Crystal & Space group & Case & Theory & Result \\
\hline
wurtzite-stannite Li$_2$CdGeS$_4$ & - & temperature: 300, bands: hse06, carriers: holes, doping: 19 & AMSET without the carriers' screening of phonons (r²SCAN's bands fitted to HSE06's, with spin-orbit coupling) & Seebeck coefficient calculated with AMSET at 300 K and a hole concentration of 10¹⁹ cm⁻³ 334 uV/K \\
tetragonal CdIn$_2$SnP$_4$ & I$\bar{4}$2m, no. 121 & temperature: 300, bands: hse06, carriers: holes, doping: 19 & AMSET without the carriers' screening of phonons (r²SCAN's bands fitted to HSE06's, with spin-orbit coupling) & Seebeck coefficient calculated with AMSET at 300 K and a hole concentration of 10¹⁹ cm⁻³ 278 uV/K; AMSET-calculated p-type power factor maximized over carrier concentration at 300 K 19.3 μW/(cm K²); doping-optimised p-type AMSET power factor along the most favourable axis at 300 K 19.5 μW/(cm K²); ratio of the maximum p-type power factor along the best axis to the worst-axis power factor at the same carrier concentration (AMSET, 300 K) 1.0; peak p-type ZT at 300 K with an assumed lattice thermal conductivity 0.35 \\
Cu2BeSiTe4 & I-4 & temperature: 300, bands: hse06, carriers: holes, doping: 19 & AMSET without the carriers' screening of phonons (r²SCAN's bands fitted to HSE06's, with spin-orbit coupling) & Seebeck coefficient calculated with AMSET at 300 K and a hole concentration of 10¹⁹ cm⁻³ 237 uV/K; AMSET-calculated p-type power factor maximized over carrier concentration at 300 K 17.3 μW/(cm K²); doping-optimised p-type AMSET power factor along the most favourable axis at 300 K 17.9 μW/(cm K²); ratio of the maximum p-type power factor along the best axis to the worst-axis power factor at the same carrier concentration (AMSET, 300 K) 1.1; peak p-type ZT at 300 K with an assumed lattice thermal conductivity 0.37 \\
rock salt magnesium sulphide & Fm$\bar{3}$m, no. 225 & temperature: 300, bands: hse06, carriers: holes, doping: 19 & AMSET without the carriers' screening of phonons (r²SCAN's bands fitted to HSE06's, with spin-orbit coupling) & Seebeck coefficient calculated with AMSET at 300 K and a hole concentration of 10¹⁹ cm⁻³ 368 uV/K; AMSET-calculated p-type power factor maximized over carrier concentration at 300 K 6.4 μW/(cm K²); doping-optimised p-type AMSET power factor along the most favourable axis at 300 K 6.4 μW/(cm K²); ratio of the maximum p-type power factor along the best axis to the worst-axis power factor at the same carrier concentration (AMSET, 300 K) 1.0; peak p-type ZT at 300 K with an assumed lattice thermal conductivity 0.15 \\
CdI2-type silicon disulfide & P$\bar{3}$m1, no. 164 & temperature: 300, bands: hse06, carriers: holes, doping: 19 & AMSET without the carriers' screening of phonons (r²SCAN's bands fitted to HSE06's, without spin-orbit coupling) & Seebeck coefficient calculated with AMSET at 300 K and a hole concentration of 10¹⁹ cm⁻³ 460 uV/K; AMSET-calculated p-type power factor maximized over carrier concentration at 300 K 40.8 μW/(cm K²); doping-optimised p-type AMSET power factor along the most favourable axis at 300 K 47.1 μW/(cm K²); ratio of the maximum p-type power factor along the best axis to the worst-axis power factor at the same carrier concentration (AMSET, 300 K) 1.7; peak p-type ZT at 300 K with an assumed lattice thermal conductivity 0.83 \\
triclinic Nb$_2$Te$_9$ & P$\bar{1}$, no. 2 & temperature: 300, bands: hse06, carriers: holes, doping: 19 & AMSET without the carriers' screening of phonons (r²SCAN's bands fitted to HSE06's, with spin-orbit coupling) & Seebeck coefficient calculated with AMSET at 300 K and a hole concentration of 10¹⁹ cm⁻³ 385 uV/K; AMSET-calculated p-type power factor maximized over carrier concentration at 300 K 3.5 μW/(cm K²); doping-optimised p-type AMSET power factor along the most favourable axis at 300 K 5.3 μW/(cm K²); ratio of the maximum p-type power factor along the best axis to the worst-axis power factor at the same carrier concentration (AMSET, 300 K) 2.4; peak p-type ZT at 300 K with an assumed lattice thermal conductivity 0.10 \\
tetragonal ordered Mg$_{0.4}$Zn$_{0.6}$Se$_{0.2}$S$_{0.8}$ & I$\bar{4}$m2, no. 119 & - & AMSET (r²SCAN's bands fitted to HSE06's, with spin-orbit coupling) & Seebeck coefficient calculated with AMSET at 300 K and a hole concentration of 10¹⁹ cm⁻³ 429 uV/K; 1/τ$_{POP}$ (holes, pure crystal, 300 K) 76.4 per ps; POP share of the total hole scattering rate at 300 K (pure crystal) 86 % \\
tetragonal Cu$_2$CdSiSe$_4$ & I$\bar{4}$2m, no. 121 & temperature: 300, bands: hse06, carriers: holes, doping: 19 & AMSET without the carriers' screening of phonons (r²SCAN's bands fitted to HSE06's, with spin-orbit coupling) & Seebeck coefficient calculated with AMSET at 300 K and a hole concentration of 10¹⁹ cm⁻³ 322 uV/K; AMSET-calculated p-type power factor maximized over carrier concentration at 300 K 10.8 μW/(cm K²); doping-optimised p-type AMSET power factor along the most favourable axis at 300 K 10.9 μW/(cm K²); ratio of the maximum p-type power factor along the best axis to the worst-axis power factor at the same carrier concentration (AMSET, 300 K) 1.1; peak p-type ZT at 300 K with an assumed lattice thermal conductivity 0.25 \\
tetragonal AgZn$_2$GaO$_4$ & I$\bar{4}$2m, no. 121 & - & AMSET without the carriers' screening of phonons (r²SCAN's bands fitted to HSE06's, with spin-orbit coupling) & Seebeck coefficient calculated with AMSET at 300 K and a hole concentration of 10¹⁹ cm⁻³ 494 uV/K; hole drift mobility along the second-best axis at T = 300 K from AMSET 4 cm² V⁻¹ s⁻¹; 1/τ$_{POP}$ (holes, pure crystal, 300 K) 129.2 per ps; POP share of the total hole scattering rate at 300 K (pure crystal) 69 %; ratio of the maximum p-type power factor along the best axis to the worst-axis power factor at the same carrier concentration (AMSET, 300 K) 3.1; doping-optimised p-type AMSET power factor along the most favourable axis at 300 K 5.0 μW/(cm K²) \\
tetragonal Ag$_2$CdSiTe$_4$ & I$\bar{4}$2m, no. 121 & temperature: 300, bands: hse06, carriers: holes, doping: 19 & AMSET without the carriers' screening of phonons (r²SCAN's bands fitted to HSE06's, with spin-orbit coupling) & Seebeck coefficient calculated with AMSET at 300 K and a hole concentration of 10¹⁹ cm⁻³ 221 uV/K; AMSET-calculated p-type power factor maximized over carrier concentration at 300 K 9.1 μW/(cm K²); doping-optimised p-type AMSET power factor along the most favourable axis at 300 K 9.6 μW/(cm K²); ratio of the maximum p-type power factor along the best axis to the worst-axis power factor at the same carrier concentration (AMSET, 300 K) 1.1; peak p-type ZT at 300 K with an assumed lattice thermal conductivity 0.19 \\
K5AgI4 & I4/mmm & temperature: 300, carriers: holes, doping: 19 & AMSET in r²SCAN with spin-orbit coupling & Seebeck coefficient calculated with AMSET at 300 K and a hole concentration of 10¹⁹ cm⁻³ 406 uV/K \\
chalcopyrite BeGeP$_2$ & - & temperature: 300, bands: hse06, carriers: holes, doping: 19 & AMSET (r²SCAN's bands fitted to HSE06's, with spin-orbit coupling) & Seebeck coefficient calculated with AMSET at 300 K and a hole concentration of 10¹⁹ cm⁻³ 308 uV/K; AMSET-calculated p-type power factor maximized over carrier concentration at 300 K 41.8 μW/(cm K²); doping-optimised p-type AMSET power factor along the most favourable axis at 300 K 43.0 μW/(cm K²); ratio of the maximum p-type power factor along the best axis to the worst-axis power factor at the same carrier concentration (AMSET, 300 K) 1.0; peak p-type ZT at 300 K with an assumed lattice thermal conductivity 0.67 \\